Computed values

At the rVV10 level, Nb2ReWSe8 (Cm) shows a mean atomic volume of 21.7 Å³ per atom.
According to HSEsol, LaAlGe2 (P-3m1) has a K0 of 77 GPa.
According to DFT (PBEsol), ZrTi3C2S2 (P3m1) has a DOS near EF (about ±0.4 eV) of 0.280 states/eV per atom.
At the HSE06 hybrid DFT level, Fe5Pt4Ni (Pmmm) shows a net magnetic moment μ of 1.85 μB/atom.
According to HSE12s, a (11-20) slab of Sr2AgO2Br (R-3m) (film thickness 8.0 Å) has a theoretical band gap of 3.47 eV.
At the DFT (PBEsol) level, Sc4PtNi3 (R-3m) shows a C33 of 201.5 GPa, a C44 of 46.17 GPa, an isotropic Poisson ratio (VRH) of 0.330, a vL (polycrystal) of 5.151 km/s, a transverse acoustic velocity vT in polycrystalline form of 2.598 km/s and a θD from elastic constants of 345.7 K.
At the HSE06 hybrid DFT level, Pd5Te (Cmmm) (remark: doubtful: it includes the strain energy of another functional's geometry) shows a heat of formation of -0.31 eV per atom.
According to MACE-MPA-0 (machine-learned potential), Sr4Ir2O9 (P-3m1) has a G_Hill of 45.12 GPa, an E_Hill of 116.0 GPa, a C11 of 157.1 GPa, a C12 of 66.17 GPa, a C13 of 65.86 GPa and a C33 of 112.9 GPa.
According to HSE06 hybrid DFT, Si substituting for In (site 1 of 2) in CuZn3InS5 (P1) (1 in 4) has a lattice parameter a of 6.311 Å, a lattice constant b of 6.734 Å, a cell parameter along the c axis of 10.15 Å, an average distance from the dopant site to its 4 nearest neighbors of 2.324 Å and a ΔV/V (per-atom volumes) of -1.021 %.
According to r2SCAN meta-GGA, Ru3PtZn (C2/c) has a D_calc of 13.53 g/cm3, a ⟨dNN⟩ of 2.619 Å, a lattice parameter a of 4.691 Å, a lattice constant b of 13.35 Å, a cell parameter along the c axis of 4.700 Å and a conventional unit-cell parameter β of 109.9 deg.
At the DFT (PBEsol) level, Ba3Ni2O6 (I4/mmm) shows a DOS near EF (about ±0.4 eV) of 0.623 states/eV per atom, a spin polarisation near the Fermi level of 2.93 % and a largest single-site spin moment (m_max) of 0.581 μB.
According to DFT-LDA, Co6BSnPb (F-43m) has a DOS near EF (about ±0.4 eV) of 1.443 states/eV per atom, a spin polarisation near the Fermi level of -41.36 % and a largest single-site spin moment (m_max) of 0.541 μB.
At the r2SCAN meta-GGA level, a V_Ca^{×} center (next to 3 Au and 4 Pt) in Ca2PtAu (Amm2) (periodic cell with 24 atoms) shows an average outward displacement of the defect's nearest neighbors of 0.057 Å and a greatest distance moved by any host atom of 0.130 Å.
According to PET-OMat-S (machine-learned potential), VGaO3 (Cmcm) (remark: not the ground state) has a mean atomic volume of 10.6 Å³ per atom.
According to DFT (PBEsol), a Ti_Hf^{×} center (site 3 of 5) in Hf5Ti3C8 (P1) (periodic cell with 48 atoms) has a DOS near EF (about ±0.4 eV) of 0.163 states/eV per atom.
According to HSE06 hybrid DFT, a Ga_Si center in LiNi2Si (Fm-3m) (on 1 of 8 sublattice sites) has a DOS near EF (about ±0.4 eV) of 0.432 states/eV per atom.
According to HSE06 hybrid DFT, a V_Y^{×} center (site 3 of 3) in Y5CS5 (P-1) (periodic cell with 33 atoms) has a DOS near EF (about ±0.4 eV) of 0.004 states/eV per atom.
At the r2SCAN meta-GGA level, a Bi_Te center (next to 2 Cu and 2 Zr) in Cu2ZrTe3 (C2/m) (on 1 of 12 sublattice sites) shows a substitution energy E_sub of 1.77 eV.
According to r2SCAN+SOC, a neutral Ca vacancy in Ca2MgPt4Al3 (P-4m2) (40-atom cell) has a DOS near EF (about ±0.4 eV) of 0.362 states/eV per atom.
At the r2SCAN meta-GGA level, a Se_Te center in Sn2AsTe (R-3m) (on 1 of 7 sublattice sites) shows a lattice parameter a of 4.213 Å, a cell parameter along the c axis of 21.24 Å, an average distance from the dopant site to its 6 nearest neighbors of 3.050 Å and a ΔV/V (per-atom volumes) of -1.152 %.
According to HSE06 hybrid DFT, a V_Cu^{×} center (site 1 of 3) in YZr2Cu9 (R-3m) (periodic cell with 36 atoms) has a DOS near EF (about ±0.4 eV) of 0.668 states/eV per atom.
At the HSE06 hybrid DFT level, a (110) slab of Sc4RuZn (P4/mmm) (film thickness 9.1 Å) shows a theoretical band gap of 0.00 eV.
At the HSE06 hybrid DFT level, BaZrSiO5 (C2/c) shows a lattice parameter a of 7.060 Å, a lattice constant b of 9.402 Å and a cell parameter along the c axis of 7.567 Å.
At the optB88-vdW level, a Bi_S center in LiSbS (P2_1/m) (on 1 of 8 sublattice sites) shows a net spin magnetisation per cell of 0.953 μB and a largest single-site spin moment (m_max) of 0.405 μB.